Computed values

With DFT-HSE06, we obtain for interstitial H near the interface of HfO2 on Si(001) (0.1 Å into the amorphous HfO2 from interface 2, the lower (001) face of Si against HfO2, bonded to 2 Si at charge +1, bonded to 1 Si at charge -1) (remark: one site in one model; shallow levels aren't counted) a stable charge state at the Si VBM of 1 e and an equilibrium charge state at EF = EC in Si of -1 e.
With TASK, we obtain for the Si dangling bond backed by N_2O, with added S, in the interface region of Si4O5N2 on a Si(001) substrate (1.9 Å from interface 1 on the amorphous Si4O5N2 side) (remark: one site in one model; shallow levels aren't counted; a lower structure may be missing) a stable charge state at the Si VBM of 0.00 e and an equilibrium charge state at EF = EC in Si of -1 e.
With DFT-HSE06, we obtain for substitutional N on the Si site near the Si(001) surface covered with SiO2 (site with 4 bonded Si neighbours, 8.9 Å into Si from interface 1) (remark: one site in one model; shallow levels aren't counted) a stable charge state at the Si VBM of 1 e and an equilibrium charge state at EF = EC in Si of -1 e.
Calculations on H_i near the interfaces of Hf0.5Zr0.5O2 with a SiO2 interlayer on Si(001) (in a-SiO2 at a distance of 0.7 Å from interface 1, where the upper Si(001) surface meets SiO2, attached to 2 Si when q = +1 and 1 Si when q = -1) with DFT-r2SCAN (remark: one site in one model; shallow levels aren't counted; its depth differs with its charge) yield a stable charge state at the Si VBM of 1 e and an equilibrium charge state at EF = EC in Si of -1 e.
With HISS, we obtain for a Si vacancy near the interface of Si3N4 on Si(001) (3.8 Å into the Si from interface 1, at a site bonded to 4 Si) (remark: one site in one model; shallow levels aren't counted; the defect moves or rebonds away from this site; includes a wider rearrangement of the stack; the carrier is trapped on other atoms nearby; its rebonding leaves an atom further out short of a bond) a stable charge state at the Si VBM of 2 e and an equilibrium charge state at EF = EC in Si of -2 e.
With DFT-r2SCAN, we obtain for an O vacancy near the interface of HfO2/SiO2 on Si(001) (2.8 Å into the amorphous HfO2 from interface 3, the second interface of SiO2 with HfO2, at a site bonded to 4 Hf) (remark: one site in one model; shallow levels aren't counted; the defect moves or rebonds away from this site; a lower structure may be missing) a stable charge state at the Si VBM of 2 e and an equilibrium charge state at EF = EC in Si of 0.00 e.
With DFT-r2SCAN, we obtain for interstitial H near the interface of ZrO2/SiO2 on Si(001) (2.4 Å into the amorphous ZrO2 from interface 2, the first interface of SiO2 with ZrO2, bonded to 1 O at charge +1, bonded to 2 Zr at charge -1) (remark: one site in one model; shallow levels aren't counted) a stable charge state at the Si VBM of 1 e and an equilibrium charge state at EF = EC in Si of -1 e.